{"formula": "(010)-oriented AuCsSe3 surface", "sg": "No. 15", "case": "13.1 Å film", "xc": "r2SCAN", "electron affinity χ [eV]": 3.76}
{"formula": "MgCd2Se3", "sg": "P-3m1", "case": "(10-10) surface, 10.3 Å film", "xc": "HSEsol", "electron affinity χ [eV]": 4.33}